When LiMgMn2GeAs (space group No. 51) is calculated with r²SCAN, the calculated density is 4.57 g cm⁻³, the cohesive energy Ec is 3.23 eV/atom and the D(EF) is 0.058 per eV per atom.